First-principles data

Task: estimate the DFT-r2SCAN result for RbSnH2 (space group C2) (on the lattice of RbGeH2) (remark: without LO-TO splitting).
Answer: ω$_{max}$(Γ) 1624 cm^-1

Q: What does DFT-PBEsol give for NaMoTl$_{2}$F$_{6}$ (sodium molybdenum thallium fluoride) (space group Fm$\bar{3}$m) (+2% biaxial strain in the (111) plane) (remark: without LO-TO splitting)?
A: The ω$_{max}$(Γ) is 517 cm^-1.

Task: estimate the PET-MAD-S 1.6 (machine-learned potential) result for Al$_{5}$N$_{3}$P$_{2}$ (space group R3m) (remark: without LO-TO splitting).
Answer: ω$_{max}$(Γ) 781 cm^-1

Task: estimate the DFT-PBEsol result for NaBC (space group P$\bar{6}$m2) (remark: without LO-TO splitting).
Answer: ω$_{max}$(Γ) 1071 cm^-1